{"formula": "metal-ferroelectric-metal stack of (111)-oriented Pca2_1 Hf0.5Zr0.5O2 and Rh(111) electrodes at zero bias", "case": "6 cation planes thick, ordered alloy, fcc Rh strained to fit the film, abrupt single-domain model, polarization counted from cubic fluorite, polarized from bottom to top, with one O vacancy just above cation plane 5 from the bottom (by its place in the cubic fluorite), on a site that is threefold in the bulk, one per 45 Å², neutral cell", "xc": "r2SCAN+rVV10", "remark": "not checked against measurements; the defect is spread over several sites", "distance of the closest zirconium atom from the vacancy site in the optimised geometry [Å]": 2.00, "distance of the closest oxygen atom from the vacancy site in the optimised geometry [Å]": 1.47, "distance of the closest hafnium atom from the vacancy site in the optimised geometry [Å]": 2.28}
{"formula": "(111)-oriented polar orthorhombic Hf0.5Zr0.5O2 (space group Pca2_1) between short-circuited (0001)-oriented ruthenium electrodes", "case": "6 cation planes thick, ordered alloy, hcp Ru strained to fit the film, abrupt single-domain model, polarization counted from cubic fluorite, polarized from bottom to top, with one O vacancy just under cation plane 3 from the bottom (by its place in the cubic fluorite), on a site that is threefold in the bulk, one per 45 Å², neutral cell", "xc": "r2SCAN+rVV10", "remark": "not checked against measurements", "distance of the closest zirconium atom from the vacancy site in the optimised geometry [Å]": 2.32, "distance of the closest oxygen atom from the vacancy site in the optimised geometry [Å]": 2.19, "distance of the closest hafnium atom from the vacancy site in the optimised geometry [Å]": 2.33}
{"formula": "a shorted capacitor of polar (Pca21) Hf0.5Zr0.5O2 (001) between Ti-ended TiN(111) electrodes", "case": "8 cation planes thick, ordered alloy, rock-salt TiN strained to fit the film, abrupt single-domain model, polarization counted from cubic fluorite, polarized from bottom to top, with one O vacancy in the outermost layer at the bottom interface, one per 79 Å², neutral cell", "xc": "r2SCAN+rVV10", "remark": "not checked against measurements; the film became distorted at an interface", "distance of the closest zirconium atom from the vacancy site in the optimised geometry [Å]": 1.97, "distance of the closest titanium atom from the vacancy site in the optimised geometry [Å]": 2.03, "distance of the closest oxygen atom from the vacancy site in the optimised geometry [Å]": 2.58, "distance of the closest nitrogen atom from the vacancy site in the optimised geometry [Å]": 2.74}